{"compound": "Nb₆RhTi₂", "space_group": "C2/m", "method": "r2SCAN", "permittivity at 633 nm (ε1)": -9.1, "permittivity at 633 nm (ε2)": 30}
{"compound": "Ga6Cr4Se15", "space_group": "Cm", "method": "r2SCAN", "energy above hull [meV/atom]": 66, "cohesive energy [eV/atom]": 3.47, "density [g/cm³]": 5.09}
{"compound": "Pd2Pt9Au", "space_group": "P4/mmm", "method": "r2SCAN", "formation energy [eV/atom]": 0.00}
{"compound": "HoMn6Sn6", "space_group": "P6/mmm", "method": "r2SCAN", "electrons per atom (filled shells, Sn 5p)": 3.0, "band centre from the Fermi level (filled shells, Sn 5p) [eV]": -3.26}
{"compound": "Li4CrF6", "space_group": "P21/c", "method": "r2SCAN+U", "nearest neighbours (Li–F) [Å]": 1.88, "nearest neighbours (Cr–F) [Å]": 2.00}
{"compound": "Ca₂Ga₂Mg₃", "space_group": "C2/m", "method": "r2SCAN", "elastic constant (C46) [GPa]": -2.3}
{"compound": "NaPtPaSe3", "space_group": "Cmcm", "method": "r2SCAN", "electron mass (along a) [m_e]": 4.8, "electron mass (along c) [m_e]": 36}
{"compound": "HfPTa₂", "space_group": "Cmcm", "method": "r2SCAN", "permittivity at 633 nm (ε1)": 3.8, "permittivity at 633 nm (ε2)": 22}
{"compound": "Co₂Ga₄Hf₃", "space_group": "P6̄", "method": "r2SCAN", "electrons per atom (filled shells, Hf 5d)": 3.0, "band centre from the Fermi level (filled shells, Hf 5d) [eV]": -2.33, "electrons per atom (filled shells, Co 3d)": 7.9, "band centre from the Fermi level (filled shells, Co 3d) [eV]": -1.64, "electrons per atom (filled shells, Ga 4s)": 1.0, "band centre from the Fermi level (filled shells, Ga 4s) [eV]": -7.10}
{"compound": "Pb₂S₆SbTl₃", "space_group": "C2/m", "method": "r2SCAN+rVV10", "energy above hull [meV/atom]": 32, "cohesive energy [eV/atom]": 3.33, "density [g/cm³]": 7.07, "formation energy with spin-orbit coupling [eV/atom]": -0.372}
{"compound": "Cl₅O₄Re₂", "space_group": "P1̄", "method": "r2SCAN+rVV10", "formation energy [eV/atom]": -1.25}
{"compound": "IrTe2S6", "space_group": "C2/m", "method": "r2SCAN+rVV10", "field gradient Vzz (Te) [×10²¹ V/m²]": -19.9, "field gradient's asymmetry (Te)": 0.35}
{"compound": "PbSr₄Tl₃", "space_group": "I4/mmm", "method": "r2SCAN", "electrons per atom (filled shells, Pb 6p)": 3.5, "band centre from the Fermi level (filled shells, Pb 6p) [eV]": -1.58}
{"compound": "MgNbPt₆", "space_group": "P4/mmm", "method": "r2SCAN", "volume [Å³/atom]": 15.4}
{"compound": "AgInS₂", "space_group": "R3m", "method": "r2SCAN", "nearest neighbours (Ag–S) [Å]": 2.42, "nearest neighbours (In–S) [Å]": 2.58}
{"compound": "BaK₄S₈V₂", "space_group": "Ibam", "method": "r2SCAN+rVV10", "elastic constant (C11) [GPa]": 50.0, "elastic constant (C12) [GPa]": 12.2, "elastic constant (C13) [GPa]": 16.8, "elastic constant (C22) [GPa]": 41.3, "elastic constant (C23) [GPa]": 15.7, "elastic constant (C33) [GPa]": 49.9}
{"compound": "BaS₃", "space_group": "P4̄2₁m", "method": "r2SCAN+rVV10", "nearest neighbours (S–S) [Å]": 2.08, "nearest neighbours (Ba–S) [Å]": 3.21}
{"compound": "C₁₂H₁₀CrO₃S", "space_group": "P2₁", "method": "r2SCAN+rVV10", "quadrupole coupling size (S) [MHz]": 47.0, "highest NQR line (S) [MHz]": 24.9}
{"compound": "Hf2V3Ge4", "space_group": "P21/c", "method": "r2SCAN", "electrons per atom (filled shells, Hf 5d)": 3.2, "band centre from the Fermi level (filled shells, Hf 5d) [eV]": -3.03, "electrons per atom (filled shells, V 3d)": 4.0, "band centre from the Fermi level (filled shells, V 3d) [eV]": -2.04, "electrons per atom (filled shells, Ge 4s)": 1.3, "band centre from the Fermi level (filled shells, Ge 4s) [eV]": -9.86}
{"compound": "Pd3PtGe4", "space_group": "Pm", "method": "r2SCAN", "colour CIELAB (L*)": 79, "colour CIELAB (a*)": -2, "colour CIELAB (b*)": 2, "colour CIELAB (C*)": 2}
{"compound": "H₇IrRb₂", "space_group": "C2/c", "method": "r2SCAN", "mean electron effective mass [m_e]": 1.10}
{"compound": "C₂H₁₀CrN₂O₄", "space_group": "P2₁2₁2₁", "method": "r2SCAN+U+rVV10", "distance to the next valence band [eV]": 0.00}
{"compound": "Br₄CuPbTl", "space_group": "P2₁/m", "method": "r2SCAN+rVV10", "formation energy [eV/atom]": -0.81}
{"compound": "AgPdZn₄", "space_group": "F4̄3m", "method": "r2SCAN", "states at the Fermi level [per eV per atom]": 0.30}